Calculated properties

Within HISS, Ti3VC2N2(010) surface (Cm, No. 8) (5.9 Å film) is found to have a calculated band gap of 0.00 eV.
Within sX-LDA, ZrF4(001) surface (P21/c, No. 14) (7.7 Å film) is found to have a calculated band gap of 7.28 eV.
Within r²SCAN, KBa2BiO5 (Immm, No. 71) is found to have a calculated band gap of 2.02 eV.
CaAlSiH(11-20) surface (P3m1, No. 156) (8.2 Å film) was studied in HSE12, where its calculated band gap equals 1.23 eV.
Nb2Co(101) surface (I4/mcm, No. 140) (7.7 Å film) was studied in HSE06, where its calculated band gap equals 0.00 eV.
MgLaPd4In2 (R-3m) was studied in HSEsol, where its calculated band gap equals 0.00 eV.
The (100) surface of Pt5Zn2Al (Pbam) (10.8 Å film) was studied in HSE06, where its calculated band gap equals 0.00 eV.
The (001) surface of SnGe2Si2 (C2/m) (11.0 Å film, hydrogen-capped) was studied in HSE03, where its calculated band gap equals 1.23 eV.